First-principles data

## amorphous SiO2 with 4.1 OH per nm², reaction C2F3O2* + H* → CF3COOH at a full inhibitor layer of CF3COOH (bound by CF3COOH + OH* → C2O2F3* + H2O; 3.4 per nm²), 1.45 nm² cell
optB88-vdW//r2SCAN+rVV10 results
remark: r2SCAN+rVV10 missed its lab check on layers' densities and losses; a lower path may exist; one patch of a glass that a learned potential made; the products lie above the transition state; the slab has a lower form
activation barrier: 0.54 eV

## gas-phase reaction In(OEt)3 + NH3 → In(NH2)(OEt)2 + EtOH
ωB97M-V//PBE0-D3(BJ) results
remark: not checked against measurements
reaction enthalpy at 298 K: 15.3 kJ/mol
Gibbs energy of reaction at 298 K and 1 bar: 8 kJ/mol
Gibbs energy of reaction at 500 K and 1 bar: 1 kJ/mol
Gibbs energy of reaction at 700 K and 1 bar: -7 kJ/mol

## amorphous 3:1:2 indium-gallium-zinc oxide, In atom (bonded to 5 O at 2.00 to 2.33 Å), quenched, defect-free, sample ID 7
LAK on r2SCAN geometries results
remark: such values missed their lab check, which had only other elements; a learned potential made the glass
quadrupole coupling C_Q of ¹¹⁵In: -307 MHz

## aqueous oxidation of the Si-Si bond of SiH2(OH)-Si(GeH3)3 (a cluster model of SiGe) by HO2⁻, extra explicit H2O: 3, etchant: 1 mol/L, reaction type: multistep oxidation
ωB97M-V/SMD//B3LYP-D4 results
remark: this method missed its lab check
electronic energy of the reactant complex relative to the separated reactants: -74.3 kJ/mol
electronic energy of the first transition state relative to the separated reactants (Si-O forms): -50.3 kJ/mol
electronic energy of the intermediate relative to the separated reactants (adduct): -79.1 kJ/mol
electronic energy of the second transition state relative to the separated reactants (Si-O forms, Si-Si breaks, O-O breaks and H transfer): -53.0 kJ/mol
electronic energy of the product complex relative to the separated reactants: -581.0 kJ/mol

## N at the Σ5 [001] symmetric tilt grain boundary with (210) boundary plane in fcc Cu, solute in interstitial positions, 3.5 per nm² of boundary area
r2SCAN + Landauer transport results
remark: this method missed its lab check on pure metals' clean boundaries; the solute changed the boundary's structure
specific resistance added to the clean boundary's: 0.546 fΩ m²
specific resistance: 0.688 fΩ m²
mean electron reflection probability: 44.3 %
Landauer conductance per area: 0.6447 ×10¹⁵ S/m²

## the reaction cyclo[CH(SiH3)CHCHCHCH]* → cyclo[CH(SiH2)CHCHCHCH]* + H* on Ni-terminated δ-Ni2Si(100) (axes b < a < c)
RPBE//rev-vdW-DF2 results
remark: not checked against measurements
reaction energy (each species adsorbed separately): -0.12 eV

## La on Al's site in a stack of amorphous Al2O3 between TaN(001) electrodes with 4.8 more O per nm², 2.6 Å from the electrode's outer plane at interface 1, at a site bonded to 4 O, 8.0×10¹³ per cm²
r2SCAN results
remark: one site in one model; includes a wider rearrangement of the stack; not checked against measurements
formation energy at the electrode's Fermi level (against double hcp La and fcc Al): -1.08 eV

## a-TiO2 with 4.1 OH groups per nm² after chemisorption of Ru(PhEt)(Et-chd) at a surface O-H site to form O-Ru(PhEt)(Et-chd·H)*, reaction Ru(PhEt)(Et-chd·H)* + H2 → RuH(PhEt)* + Et-chd·H2, lateral cell area: 1.46 nm²
rev-vdW-DF2//r2SCAN+rVV10 results
remark: not checked against measurements; one patch of a glass that a learned potential made; the precursor's own reaction is doubtful
reaction energy (from the separated reactants to the adsorbed products): 0.04 eV
reaction energy (from the separated reactants to the separated products): 0.59 eV
reaction energy (from the separated reactants to the separated products, with the surface annealed): 0.08 eV
desorption energy of the gaseous product: 0.55 eV

## cubic AlAs (F-43m), 30° Shockley partial dislocation, Burgers vector 1/6⟨112⟩, line along ⟨110⟩, glide plane (111), core structure: glide set, with its core atoms paired along the line, dipole array with cores 19 Å apart
r2SCAN results
remark: not checked against measurements
shortest Al-As bond (at the Al core): 2.41 Å
longest Al-As bond (at the Al core): 2.56 Å
Al-Al bond length (at the Al core): 2.59 Å

## Se substituting for Hf in free-standing monolayer 1T-HfSe2
r2SCAN+rVV10 results
remark: such values missed their lab check
transition level above valence band (0/-2): 1.21 eV
transition level below conduction band (0/-2): -0.26 eV
transition level relative to the vacuum level (0/-2): -4.69 eV

## the bcc Ta(110) / fcc Al(111) junction, listed from the bottom up, matched at 5:6 surface cells, strained by up to 2.3%, each crystal's close-packed rows turned from the last one's by 19°
RPBE results
remark: the same calculation in r2SCAN missed its lab check; an idealized interface
work of adhesion (between the lower Ta and the upper Al): 2.98 J/m²

## monoclinic ZrO2 (P21/c), silver substitutional on zirconium, Δμi = 0 for all elements, relative to the elemental phases
r2SCAN with HSE06 band edges results
remark: not checked against measurements
formation energy with Fermi level in mid gap: 11.38 eV
most stable charge with Fermi level in mid gap: -2 e